Simulation summary

According to r2SCAN, the hexagonal Mg6GaGe2 (10-12) surface (No. 189) (remark: perhaps lowered by a distortion) has a surface energy of 0.86 J/m2.

At the r2SCAN level, Y4ON3 (Pm-3m) shows a magnetic moment of 0.00 μB/atom.

At the r2SCAN+D4 level, orthorhombic Sb2TeSe2 (No. 62) shows a calculated least direct gap of 1.19 eV.

According to r2SCAN, trigonal Sr8Ni7H24 (No. 164) has a magnetic moment of 0.00 μB/atom.

According to r2SCAN, hexagonal Tb3YN2 (No. 194) (remark: 4f moments left out) has a magnetic moment of 0.00 μB/atom.

According to r2SCAN+rVV10, the tetragonal NaFeAlH6 (102) surface (No. 131) (no spin) (remark: may be polar) has a surface energy of 0.65 J/m2.

According to r2SCAN+rVV10, the tetragonal AgCuHgSnTe4 (102) surface (No. 82) has a surface energy of 0.42 J/m2.

According to HSE06, monoclinic Mg2Be2Al2Te7 (No. 5) has a calculated least direct gap of 3.01 eV.

At the r2SCAN level, rhombohedral ScRhO3 (No. 161) shows a density of 5.87 g/cm³ and a cohesive energy of 5.94 eV/atom.

At the r2SCAN level, pyrite FeS2 (No. 205) shows a density of 5.05 g/cm³, an energy above competing phases of 11 meV/atom and a cohesive energy of 4.03 eV/atom. In experiments on it, the density is 5 g/cm³ (298 K) and the cohesive energy is 3.92 eV per atom (pyrite).

According to r2SCAN, monoclinic CuRuSe4 (No. 14) has a bulk modulus of 102 GPa.

At the r2SCAN level, monoclinic NiP2 (No. 15) shows a bulk modulus of 120 GPa.

According to derived from AMSET without the carriers' screening of phonons (r2SCAN's bands fitted to HSE06's, with spin-orbit coupling), and from the phonons' Boltzmann equation (r2SCAN), monoclinic BeSnAsP (No. 9) has a peak figure of merit with electrons at 900 K for the lattice scaled from 300 K of 0.36.

At the r2SCAN+U level, monoclinic CrVO4 (No. 12) shows a lowest optical vibration at Γ of 67 cm⁻¹.

According to r2SCAN, HfZrSi (Fmmm) has a volume of 18.9 Å³/atom.

At the r2SCAN level, rhombohedral BaHf(BO3)2 (No. 148) (remark: without LO-TO splitting) shows a highest zone-center phonon of 1264 cm-1.

According to TASK, hexagonal NaAlO2 (No. 194) has a calculated excess of the least direct gap over the band gap in TASK of 0.09 eV.

At the Boltzmann equation in r2SCAN+rVV10 level, orthorhombic CsErO2 (No. 61) (temperature: 300) shows a mean width of the phonons, as a share of their frequency, at 300 K by the Boltzmann equation in r2SCAN of 14.40 %.

According to r2SCAN+rVV10, tetragonal Pb2PoTe (No. 141) has a shear modulus of 26 GPa and a Young's modulus of 65 GPa.

At the HSE06 level, SiSF8 (R3) shows a calculated band gap of 7.17 eV.

At the r2SCAN level, the cubic Mg4Pt7Ga6 (110) surface (No. 229) shows a surface energy of 1.36 J/m2.

At the r2SCAN+rVV10 level, the orthorhombic Ti3Ru2OsP3 (120) surface (No. 62) shows a surface energy of 2.43 J/m2.

At the r2SCAN level, CsRbBi2 (P21/c) shows a formation energy of -0.51 eV/atom.

At the r2SCAN level, ScHS (P42mc) shows a shear modulus of 87 GPa and a Young's modulus of 207 GPa.